Relaxed structures from a DFT study of interstitial O near the interface of amorphous HfO2 on amorphous InGa3Zn2O8

They can include metastable forms and reference structures, such as a clean host or a free molecule. Learned potentials proposed many of the starting structures, and made any amorphous part.

A periodic cell (Ga30Hf40In10O161Zn20, charge +1, net moment 1 μB), relaxed in r2SCAN:
261
Lattice="11 0 0 0 11 0 0 0 25.96" pbc="T T T"
O 6.186 8.449 0.04
O 8.212 1.527 0.077
Ga 0.891 4.877 0.159
O 0.692 1.359 0.406
Ga 1.799 9.415 0.596
O 4.509 5.751 0.747
O 4.218 10.989 0.691
O 10.326 5.938 0.876
O 0.243 8.354 0.883
O 3.381 8.447 0.896
Zn 4.815 1.871 1.021
In 9.807 2.482 1.166
O 7.932 9.864 1.177
O 1.811 5.581 1.646
Zn 7.389 0.762 1.689
O 7.176 5.875 1.738
Zn 7.101 7.959 1.79
In 9.884 9.776 1.955
O 1.157 10.438 2.01
Zn 5.691 4.581 2.074
Ga 4.527 9.771 2.09
Ga 1.457 1.334 2.166
O 3.195 2.064 2.209
O 6.165 2.658 2.208
Ga 0.454 6.827 2.246
O 0.62 3.062 2.41
O 9.391 0.841 2.5
In 3.447 6.777 2.476
O 9.002 7.731 2.465
O 8.907 3.763 2.591
Ga 8.851 5.646 2.645
Zn 2.647 3.875 2.721
O 5.233 8.078 2.839
O 5.904 0.011 2.884
O 1.689 7.921 3.074
O 4.237 4.937 3.388
O 10.599 5.809 3.541
O 3.456 10.175 3.546
Zn 7.529 2.878 3.616
Zn 4.111 1.046 3.709
Ga 1.599 9.708 3.778
Ga 0.176 4.098 3.917
O 1.211 0.772 4.113
O 10.303 9.65 4.063
O 8.205 6.031 4.406
In 10.108 0.812 4.548
Ga 6.764 10.647 4.463
O 1.909 4.31 4.575
In 9.033 7.965 4.585
Ga 5.415 7.88 4.714
O 7.07 8.875 4.713
O 8.03 0.965 4.942
O 3.441 6.929 4.855
O 10.258 2.976 5.046
O 6.619 3.537 5.134
Ga 3.486 5.075 5.182
O 3.7 2.013 5.257
Ga 7.183 5.173 5.61
O 1.633 9.306 5.609
O 5.843 6.412 5.71
O 5.842 0.253 5.933
In 1.931 1.306 6.045
Zn 5.065 2.913 6.196
Ga 2.759 8.014 6.164
O 4.569 8.682 6.357
O 9.74 7.921 6.519
O 10.839 0.352 6.588
Zn 0.024 9.34 6.696
Ga 7.439 1.108 6.758
Ga 10.433 3.413 6.82
O 4.072 4.536 6.858
Ga 4.737 10.383 7.096
O 1.07 2.714 7.319
O 7.902 5.197 7.328
O 10.51 5.163 7.298
O 3.034 0.03 7.392
Zn 5.647 7.222 7.418
O 6.303 2.308 7.583
O 9.084 2.322 7.575
Ga 9.107 6.615 7.654
O 2.03 7.406 7.726
O 8.309 10.755 7.765
Ga 9.912 0.637 8.215
O 7.392 7.648 8.224
Zn 0.918 5.862 8.295
O 5.781 10.411 8.59
In 7.678 3.589 8.692
O 0.395 9.807 8.67
Ga 4.192 4.65 8.8
Ga 7.436 9.421 8.845
O 4.54 6.638 8.89
Ga 2.195 10.333 8.891
Zn 1.757 2.654 9.035
O 3.762 2.845 9.148
Zn 5.455 1.506 9.18
O 10.196 6.892 9.237
Ga 2.848 7.375 9.463
O 3.461 9.167 9.55
O 5.995 4.597 9.619
O 2.363 5.444 9.609
O 1.942 0.767 9.969
O 9.904 1.002 10.046
Ga 10.711 8.681 10.017
O 7.167 2.025 10.084
O 8.93 9.33 10.122
In 6.316 6.626 10.186
O 8.856 4.147 10.456
O 6.404 8.821 10.473
O 1.341 7.825 10.608
Ga 9.546 5.859 10.696
Ga 4.844 9.868 10.676
O 4.84 0.686 10.793
O 1.117 3.128 10.77
Ga 8.295 0.906 11.006
Zn 0.487 0.431 11.143
In 3.312 1.978 11.206
O 8.136 6.852 11.188
Ga 1.838 4.785 11.423
Zn 7.198 3.452 11.54
O 3.538 4.002 11.693
O 10.966 5.307 11.7
Ga 7.93 8.794 11.677
O 0.071 9.583 11.85
O 5.055 6.663 11.855
In 10.248 3.124 12.008
O 7.664 10.662 12.199
O 4.462 9.332 12.375
O 8.326 2.081 12.497
Ga 4.732 5.042 12.525
Ga 1.125 8.02 12.495
O 10.955 1.273 12.817
O 2.099 6.303 12.826
O 2.791 0.916 12.917
O 6.248 4.125 12.982
Zn 5.661 8.037 13.164
O 1.283 3.705 13.331
O 10.573 7.383 13.411
O 7.56 8.236 13.374
Zn 10.343 10.385 13.445
Zn 3.422 10.195 13.626
O 9.7 4.16 13.823
Hf 0.236 5.489 13.873
Hf 7.387 0.796 14.058
Hf 1.541 1.919 14.085
O 2.076 8.591 14.072
O 4.293 5.213 14.375
Zn 8.908 7.439 14.496
O 5.697 2.01 14.695
Hf 3.161 6.892 14.7
O 8.892 10.651 14.703
O 4.899 7.91 14.948
Hf 5.745 3.998 15.038
O 0.516 10.773 15.029
O 6.087 10.595 15.222
O 8.438 2.11 15.322
O 1.658 5.628 15.364
O 3.007 2.398 15.5
O 3.261 10.548 15.52
O 7.345 5.031 15.609
O 10.081 5.906 15.628
O 0.371 2.187 15.74
Hf 9.142 4.037 15.823
Hf 9.925 0.818 16.058
Hf 4.584 0.943 16.095
O 7.965 7.851 16.127
Hf 1.541 9.44 16.149
Hf 6.164 8.837 16.357
O 2.681 7.645 16.599
O 10.977 8.068 16.742
O 5.405 3.962 17.031
Hf 1.825 2.951 17.141
O 10.966 4.087 17.085
Hf 0.674 6.165 17.062
O 10.153 10.348 17.449
O 5.495 7.194 17.543
O 5.964 1.228 17.561
Hf 9.116 8.464 17.715
O 9.543 1.831 17.831
O 8.439 4.237 17.751
Hf 6.856 5.613 17.776
O 4.924 9.741 17.828
O 7.476 9.671 17.803
O 3.5 1.856 17.893
O 2.158 10.044 17.901
O 2.201 4.793 18.001
Hf 3.697 8.091 18.397
O 1.051 1.699 18.544
O 8.296 6.8 18.623
Hf 5.288 2.834 18.78
Hf 10.047 3.616 18.908
O 10.768 5.745 18.923
O 1.646 7.509 19.006
Hf 6.423 10.939 19.12
Hf 10.174 0.43 19.167
Hf 2.712 0.457 19.313
O 6.104 4.759 19.422
O 3.862 6.462 19.645
O 9.985 8.478 19.697
O 6.922 2.071 19.783
Hf 1.812 5.59 19.886
O 8.415 10.761 19.884
O 4.657 0.908 19.966
O 3.305 9.409 20.077
O 0.801 10.734 20.207
O 0.764 3.865 20.305
O 9.904 2.038 20.428
O 4.221 3.43 20.434
O 8.898 4.482 20.354
Hf 9.483 6.421 20.458
Hf 0.983 8.729 20.513
O 6.182 9.639 20.751
O 2.394 1.559 21.131
Hf 4.787 5.327 21.145
O 7.892 7.444 21.161
Hf 7.576 3.212 21.3
O 0.419 6.759 21.284
Hf 8.246 9.382 21.377
Hf 0.59 2.255 21.516
O 2.709 5.562 21.699
Hf 4.44 9.055 21.814
Hf 4.237 2.013 21.999
O 6.666 4.908 21.999
O 5.291 7.18 22.047
O 2.29 8.437 22.123
O 10.276 9.433 22.082
O 8.191 0.351 22.339
O 4.357 10.96 22.519
O 6.217 2.205 22.578
O 9.168 5.85 22.626
O 8.765 2.856 22.888
O 4.248 3.973 22.904
Hf 1.694 6.699 23.038
Hf 7.227 6.689 22.976
O 0.569 3.472 23.102
O 0.432 0.955 23.249
O 7.382 8.84 23.246
O 8.234 0.438 23.65
Hf 9.756 4.329 23.802
Hf 0.079 10.038 23.781
O 3.212 1.687 24.015
O 4.305 8.918 24.002
O 0.648 8.15 24.117
O 3.123 6.314 24.394
Hf 7.17 2.28 24.461
O 0.302 5.784 24.455
O 5.806 5.99 24.492
Hf 4.034 10.86 24.561
Hf 1.32 2.18 24.679
O 6.11 0.257 24.836
Hf 4.185 4.457 24.786
O 8.053 4.096 24.932
O 8.331 6.977 24.87
O 1.952 10.314 24.949
O 9.614 9.523 25.031
Hf 7.478 9.77 25.079
Hf 10.207 7.378 25.319
O 5.449 2.997 25.437
Hf 4.565 7.434 25.371
O 10.695 3.513 25.524
O 2.356 3.833 25.471
Zn 7.268 5.579 25.83

A periodic cell (Ga30Hf40In10O161Zn20), relaxed in r2SCAN:
261
Lattice="11 0 0 0 11 0 0 0 25.96" pbc="T T T"
Ga 0.869 4.847 0.214
O 0.628 1.317 0.416
Ga 1.832 9.33 0.582
O 4.526 5.737 0.742
O 4.318 10.983 0.674
O 0.585 7.998 0.8
O 3.48 8.447 0.932
Zn 4.764 1.891 0.99
O 10.265 5.826 0.971
In 9.719 2.441 1.099
O 7.683 9.956 1.327
Zn 7.267 0.847 1.714
O 1.833 5.5 1.706
O 7.185 5.869 1.722
Zn 7.09 7.969 1.788
In 9.776 9.831 1.837
O 1.027 10.34 1.952
O 6.216 2.616 2.149
Zn 5.713 4.572 2.081
Ga 4.515 9.77 2.107
Ga 1.399 1.288 2.15
O 3.157 2.018 2.186
Ga 0.509 6.77 2.285
O 9.056 7.795 2.334
O 0.589 3.033 2.402
O 9.327 0.866 2.483
Ga 8.899 5.6 2.533
In 3.475 6.761 2.467
O 8.893 3.717 2.572
Zn 2.631 3.834 2.708
O 5.244 8.077 2.87
O 5.775 0.056 3.004
O 1.71 7.854 3.171
O 4.244 4.894 3.383
O 3.344 10.165 3.482
Zn 7.546 2.856 3.633
O 10.589 5.8 3.58
Zn 4.062 1.01 3.708
Ga 1.505 9.66 3.74
Ga 0.168 4.072 3.899
O 10.3 9.652 4.006
O 1.174 0.758 4.07
O 8.169 6.057 4.288
In 10.084 0.806 4.511
In 9.068 7.949 4.49
Ga 6.755 10.651 4.485
O 1.901 4.262 4.583
Ga 5.461 7.881 4.718
O 7.111 8.887 4.709
O 8.021 0.983 4.947
O 3.474 6.896 4.877
O 10.236 2.97 5.042
O 6.606 3.558 5.108
Ga 3.471 5.047 5.167
O 3.692 1.976 5.269
Ga 7.217 5.19 5.553
O 1.625 9.331 5.601
O 5.893 6.433 5.725
O 5.875 0.245 5.989
In 1.907 1.263 6.017
Ga 2.758 8.027 6.117
Zn 5.068 2.9 6.178
O 4.573 8.697 6.34
O 9.74 7.905 6.458
O 10.819 0.343 6.557
Zn 0.007 9.333 6.668
Ga 7.463 1.117 6.776
Ga 10.437 3.403 6.811
O 4.08 4.529 6.844
Ga 4.735 10.385 7.115
O 1.058 2.67 7.315
O 7.935 5.192 7.279
O 10.527 5.153 7.295
O 3.031 0.036 7.396
Zn 5.652 7.239 7.415
O 6.316 2.328 7.582
O 9.091 2.316 7.585
Ga 9.116 6.621 7.619
O 2.03 7.44 7.7
O 8.321 10.762 7.79
Ga 9.942 0.627 8.222
O 7.404 7.652 8.226
Zn 0.925 5.894 8.261
O 5.777 10.403 8.617
In 7.69 3.611 8.686
O 0.376 9.848 8.654
Ga 4.206 4.672 8.771
O 4.543 6.665 8.883
Ga 7.447 9.424 8.851
Ga 2.186 10.354 8.893
Zn 1.763 2.669 9.022
O 3.766 2.873 9.139
Zn 5.475 1.535 9.177
O 10.198 6.917 9.207
Ga 2.847 7.405 9.433
O 3.459 9.19 9.546
O 6.004 4.628 9.581
O 2.363 5.478 9.58
O 1.946 0.788 9.975
Ga 10.71 8.71 10.006
O 9.926 1.022 10.057
O 7.181 2.051 10.096
O 8.938 9.349 10.128
In 6.333 6.646 10.175
O 8.859 4.166 10.452
O 6.425 8.833 10.478
O 1.338 7.867 10.58
Ga 4.866 9.893 10.647
Ga 9.556 5.878 10.671
O 4.843 0.714 10.776
O 1.137 3.159 10.765
Ga 8.311 0.923 11.008
Zn 0.508 0.467 11.176
In 3.328 2.024 11.184
O 8.152 6.867 11.184
Ga 1.847 4.844 11.387
Zn 7.241 3.467 11.578
O 3.534 4.052 11.668
O 10.983 5.339 11.666
Ga 7.947 8.807 11.685
O 0.075 9.628 11.842
O 5.101 6.685 11.861
In 10.292 3.13 12.008
O 7.682 10.683 12.21
O 4.493 9.363 12.355
O 8.376 2.088 12.502
Ga 4.752 5.062 12.505
Ga 1.134 8.071 12.473
O 2.096 6.349 12.786
O 2.848 0.993 12.919
O 0.023 1.3 12.873
O 6.195 4.061 12.991
Zn 5.68 8.07 13.179
O 1.277 3.751 13.351
O 10.579 7.444 13.374
O 7.582 8.257 13.379
Zn 10.341 10.405 13.463
Zn 3.464 10.247 13.596
O 9.678 4.224 13.749
Hf 0.223 5.55 13.837
O 2.109 8.638 14.033
Hf 7.415 0.812 14.08
Hf 1.634 1.999 14.111
O 4.247 5.248 14.331
Zn 8.929 7.508 14.532
O 5.742 2.001 14.728
Hf 3.159 6.932 14.671
O 8.879 10.665 14.749
O 4.894 7.946 14.947
Hf 5.606 3.98 15.068
O 0.418 10.664 15.078
O 8.517 2.142 15.317
O 1.629 5.698 15.322
O 6.098 10.6 15.257
O 3.121 2.548 15.5
O 3.236 10.649 15.465
O 7.212 5.048 15.551
O 10.034 5.979 15.568
Hf 9.032 4.147 15.713
O 0.542 2.029 15.825
Hf 9.937 0.822 16.115
Hf 4.61 0.954 16.121
Hf 1.574 9.438 16.123
O 7.946 7.862 16.157
Hf 6.157 8.841 16.402
O 2.678 7.641 16.582
O 10.972 8.114 16.716
O 10.931 4.095 16.94
Hf 0.672 6.219 17.039
O 5.363 3.928 17.061
Hf 1.84 2.958 17.179
O 5.443 7.171 17.535
O 5.941 1.197 17.625
O 8.411 4.296 17.648
O 10.053 10.38 17.554
Hf 6.791 5.615 17.808
Hf 9.105 8.479 17.765
O 2.216 10.085 17.835
O 3.454 1.818 17.892
O 9.519 1.847 17.891
O 4.916 9.71 17.872
O 7.443 9.659 17.875
O 2.14 4.804 17.998
Hf 3.661 8.076 18.42
O 0.979 1.808 18.661
O 8.174 6.833 18.69
Hf 5.249 2.812 18.829
Hf 10.041 3.708 18.779
O 10.712 5.764 18.835
O 1.636 7.496 18.974
Hf 6.392 10.903 19.208
Hf 2.663 0.442 19.328
Hf 10.093 0.451 19.259
O 6.041 4.748 19.431
O 10.105 8.361 19.56
O 3.809 6.433 19.662
O 6.878 2.087 19.823
Hf 1.758 5.611 19.91
O 4.604 0.911 20.003
O 0.826 10.636 20.007
O 8.331 10.743 20.018
O 3.295 9.388 20.081
O 8.811 4.507 20.181
O 0.645 3.917 20.298
O 4.142 3.424 20.439
Hf 9.43 6.467 20.43
Hf 0.931 8.717 20.527
O 9.57 2.233 20.558
O 6.146 9.745 20.955
O 2.323 1.577 21.168
Hf 4.714 5.314 21.176
O 10.021 1.058 21.333
Hf 7.585 3.269 21.297
O 0.386 6.725 21.266
O 8.068 7.69 21.321
Hf 0.577 2.361 21.587
O 2.633 5.553 21.736
Hf 8.136 9.64 21.789
Hf 4.372 9.035 21.866
O 10.308 9.467 21.925
Hf 4.196 1.991 22.015
O 6.61 4.913 21.979
O 5.286 7.172 22.008
O 2.282 8.398 22.144
O 9.108 5.661 22.435
O 6.207 2.136 22.517
O 4.199 10.951 22.529
O 4.226 3.965 22.905
Hf 7.236 6.675 22.933
O 8.643 2.86 22.997
Hf 1.625 6.731 23.079
O 0.479 3.489 23.187
O 0.544 0.906 23.336
O 7.233 8.698 23.486
O 8.7 10.733 23.505
Hf 10.688 10.151 23.749
Hf 9.614 4.413 23.935
O 0.314 8.186 23.96
O 4.301 8.911 24.018
O 3.202 1.72 24.066
Hf 7.1 2.202 24.425
O 3.113 6.353 24.398
O 0.315 5.786 24.538
O 5.804 5.952 24.466
Hf 3.931 10.85 24.57
O 6.082 0.299 24.678
Hf 1.288 2.18 24.721
O 8.517 6.492 24.706
Hf 4.143 4.474 24.789
O 1.96 10.255 24.989
Hf 7.509 9.954 25.146
O 8.041 3.901 25.166
O 5.428 3.007 25.418
Hf 4.647 7.449 25.36
Hf 10.197 7.36 25.412
O 2.347 3.835 25.515
O 9.622 9.407 25.538
O 10.681 3.491 25.554
Zn 7.192 5.489 25.822
O 8.206 1.252 25.89
O 6.322 8.356 25.951

A periodic cell (Ga30Hf40In10O161Zn20, charge +1, net moment 1 μB), relaxed in r2SCAN:
261
Lattice="11 0 0 0 11 0 0 0 25.96" pbc="T T T"
O 8.193 1.486 0.105
Ga 0.904 4.923 0.142
O 0.709 1.31 0.358
O 5.847 8.789 0.411
Ga 1.728 9.382 0.536
O 4.111 0.015 0.668
O 4.477 5.704 0.708
O 10.247 5.921 0.711
O 0.17 8.338 0.733
O 3.237 8.364 0.886
Zn 4.792 1.848 1.025
In 9.78 2.471 1.176
O 8.044 9.809 1.214
Zn 7.312 7.904 1.615
Zn 7.451 0.681 1.709
O 1.715 5.596 1.671
O 7.169 5.888 1.819
Ga 4.661 9.659 1.918
In 9.967 9.748 2.013
O 1.119 10.396 1.985
Ga 1.441 1.295 2.128
Zn 5.619 4.626 2.093
O 3.151 2.059 2.188
O 6.033 2.704 2.24
Ga 0.219 6.864 2.188
O 0.572 2.991 2.391
O 9.416 0.82 2.49
O 9.223 7.651 2.536
O 8.798 3.674 2.606
In 3.271 6.81 2.57
Zn 2.624 3.86 2.692
Ga 8.778 5.527 2.776
O 5.952 10.97 2.814
O 5.085 7.96 2.886
O 1.486 7.923 3.083
O 4.149 4.956 3.385
O 3.51 10.124 3.395
O 10.562 5.659 3.474
Zn 4.085 0.987 3.629
Zn 7.409 2.792 3.621
Ga 1.694 9.705 3.742
Ga 0.19 4.013 3.911
O 1.215 0.718 4.086
O 10.162 9.693 4.157
Ga 6.752 10.619 4.428
In 10.087 0.814 4.545
O 8.197 6.023 4.497
O 1.902 4.146 4.598
In 9.002 7.971 4.623
Ga 5.396 7.857 4.687
O 7.04 8.842 4.674
O 7.986 0.98 4.906
O 3.253 6.846 4.897
O 10.242 2.936 5.054
O 6.569 3.531 5.149
O 3.729 1.903 5.23
Ga 3.427 5.022 5.196
Ga 7.114 5.159 5.644
O 1.648 9.331 5.585
O 5.752 6.383 5.701
O 5.851 0.19 5.923
In 1.925 1.302 6.012
Zn 5.03 2.867 6.187
Ga 2.699 7.99 6.181
O 4.522 8.652 6.326
O 9.743 7.905 6.542
O 10.834 0.363 6.586
Zn -0.001 9.363 6.624
Ga 7.418 1.082 6.734
Ga 10.427 3.384 6.821
O 4.034 4.477 6.866
Ga 4.708 10.357 7.069
O 1.077 2.707 7.306
O 10.486 5.134 7.309
O 7.863 5.191 7.349
O 3.022 0.029 7.387
Zn 5.608 7.23 7.402
O 6.286 2.275 7.576
O 9.071 2.304 7.575
Ga 9.098 6.587 7.649
O 8.295 10.739 7.748
O 1.984 7.404 7.753
Ga 9.901 0.614 8.21
O 7.361 7.638 8.207
Zn 0.896 5.842 8.302
O 5.75 10.379 8.574
In 7.665 3.562 8.682
O 0.371 9.806 8.651
Ga 4.184 4.627 8.798
Ga 7.42 9.409 8.825
O 4.524 6.617 8.881
Ga 2.174 10.318 8.869
Zn 1.751 2.628 9.024
Zn 5.445 1.476 9.168
O 3.756 2.825 9.158
O 10.183 6.874 9.235
Ga 2.832 7.358 9.466
O 3.44 9.149 9.533
O 5.987 4.576 9.629
O 2.353 5.429 9.615
O 1.939 0.746 9.964
O 9.893 0.993 10.039
Ga 10.701 8.666 9.99
O 7.153 2.011 10.084
O 8.923 9.319 10.103
In 6.314 6.616 10.161
O 8.852 4.134 10.451
O 6.4 8.815 10.464
O 1.321 7.819 10.605
Ga 4.829 9.85 10.643
Ga 9.538 5.848 10.695
O 4.841 0.666 10.792
O 1.116 3.112 10.76
Ga 8.292 0.907 11.006
Zn 0.474 0.42 11.123
In 3.31 1.962 11.193
O 8.127 6.843 11.181
Ga 1.841 4.762 11.419
Zn 7.189 3.454 11.517
O 3.544 3.985 11.704
O 10.962 5.293 11.698
Ga 7.929 8.796 11.655
O 5.058 6.645 11.84
O 0.065 9.582 11.857
In 10.242 3.129 12.004
O 7.685 10.662 12.206
O 4.433 9.3 12.339
O 8.322 2.089 12.498
Ga 4.743 5.028 12.52
Ga 1.125 8.025 12.486
O 10.952 1.277 12.798
O 2.11 6.307 12.817
O 2.794 0.916 12.914
O 6.281 4.142 12.982
Zn 5.658 8.032 13.129
O 1.29 3.702 13.309
O 10.58 7.368 13.402
O 7.55 8.244 13.35
Zn 10.366 10.408 13.447
Zn 3.445 10.204 13.598
O 9.709 4.166 13.844
Hf 0.256 5.48 13.865
Hf 7.412 0.809 14.059
Hf 1.53 1.911 14.073
O 2.08 8.598 14.067
O 4.338 5.215 14.383
Zn 8.919 7.45 14.435
O 5.711 2.031 14.7
Hf 3.187 6.894 14.674
O 8.93 10.677 14.713
O 4.919 7.921 14.928
Hf 5.816 4.018 15.026
O 0.576 10.853 15.028
O 6.111 10.611 15.206
O 8.435 2.131 15.341
O 1.706 5.604 15.34
O 2.987 2.359 15.502
O 3.326 10.532 15.5
O 7.409 5.038 15.639
O 10.145 5.897 15.646
O 0.317 2.284 15.691
Hf 9.22 4.033 15.859
Hf 9.947 0.866 16.061
Hf 4.607 0.96 16.091
O 8 7.892 16.06
Hf 1.591 9.473 16.119
Hf 6.192 8.851 16.322
O 2.707 7.636 16.581
O 0.033 8.103 16.664
O 5.465 3.988 17.042
Hf 0.756 6.204 17.022
Hf 1.843 2.969 17.135
O 0.012 4.087 17.134
O 10.216 10.39 17.432
O 5.536 7.196 17.52
O 6.002 1.237 17.556
Hf 9.169 8.542 17.604
O 7.528 9.732 17.735
O 8.493 4.291 17.811
Hf 6.856 5.599 17.759
O 4.976 9.733 17.828
O 3.546 1.889 17.892
O 9.562 1.853 17.854
O 2.226 10.046 17.878
O 2.268 4.809 17.975
Hf 3.733 8.095 18.382
O 1.086 1.681 18.5
O 8.311 6.886 18.557
Hf 5.338 2.829 18.789
Hf 10.082 3.635 18.948
O 10.841 5.758 18.852
O 1.696 7.517 18.983
Hf 6.461 10.934 19.105
Hf 10.198 0.431 19.181
Hf 2.754 0.475 19.297
O 6.173 4.76 19.451
O 10.103 8.512 19.533
O 3.902 6.451 19.625
O 6.983 2.099 19.795
O 4.711 0.903 19.945
Hf 1.85 5.599 19.856
O 8.441 10.742 19.9
O 3.327 9.416 20.065
Hf 9.536 6.558 20.201
O 0.855 10.757 20.181
O 0.821 3.862 20.254
O 9.937 2.054 20.442
O 4.276 3.427 20.447
O 9.031 4.596 20.509
Hf 1.034 8.754 20.494
O 6.216 9.601 20.73
O 2.443 1.585 21.11
Hf 4.797 5.318 21.144
Hf 7.603 3.269 21.319
O 0.397 6.771 21.252
O 8.114 7.422 21.314
Hf 0.636 2.276 21.518
Hf 8.23 9.425 21.45
O 2.722 5.561 21.671
Hf 4.437 9.081 21.818
Hf 4.265 2.034 22.036
O 6.718 4.978 22.029
O 5.283 7.193 22.004
O 10.309 9.467 21.962
O 2.321 8.451 22.115
O 8.241 0.349 22.409
O 4.398 10.97 22.511
O 6.248 2.247 22.574
O 8.739 2.941 22.943
O 4.287 4.02 22.922
Hf 1.706 6.688 23.034
Hf 7.091 6.767 23.002
O 0.566 3.474 23.097
O 0.474 0.959 23.206
O 7.303 8.857 23.276
O 9.032 6.174 23.588
O 8.138 0.445 23.716
Hf 0.114 10.026 23.704
Hf 9.774 4.321 23.947
O 3.231 1.682 23.997
O 0.556 8.107 23.989
O 4.364 8.897 24.007
O 0.419 5.736 24.427
O 3.168 6.356 24.374
Hf 7.142 2.292 24.516
O 5.889 6.107 24.571
Hf 4.05 10.844 24.575
Hf 1.338 2.168 24.668
Hf 4.17 4.48 24.84
O 6.096 0.257 24.887
O 9.603 9.591 24.877
O 1.95 10.253 24.881
O 8.079 4.052 25.113
Hf 10.054 7.348 25.165
Hf 7.507 9.719 25.162
O 5.426 3.001 25.432
O 10.728 3.478 25.546
O 2.366 3.826 25.478
Hf 4.53 7.462 25.468
O 8.056 7.576 25.562
Zn 7.364 5.632 25.878
